Computed values

Compound, Space group, System, Functional, Remark, Specific surface energy [J/m²]
epsilon-NbN, P63/mmc, (10-12) surface, r2SCAN, -, 1.8
TlAg5Y6, Cmmm, (021) surface plane, r2SCAN, -, 1.1
ZnCdS2, P-4m2, (210) surface plane, r2SCAN, -, 0.7
Cd7Hg16Mg8PbS32, I-42m, (114) surface plane, r2SCAN, -, 0.3
ZnAgCa, C2/m, (31-2) surface plane, r²SCAN+rVV10, -, 0.9
PdYGe, Imm2, (021) surface plane, r2SCAN, -, 1.4
Ga5Pd13, C2/m, (910) surface plane, r2SCAN, -, 1.4
MgSr2TeO6, C2/m, (11-1) surface plane, r²SCAN+rVV10, -, 1.6
Pb3NiTb5, P6_3/mcm, "(0001) surface plane, spin polarization neglected", r2SCAN, perhaps lowered by a distortion, 1.0
La5Pb4, Pnma, (100) surface, r²SCAN+rVV10, -, 1.0
Zr4TiSiSb2, I4/mcm, (110) surface, PBEsol, -, 1.6
CrVO4-type VPO4, Cmcm, (112) surface plane, r²SCAN+U, -, 0.8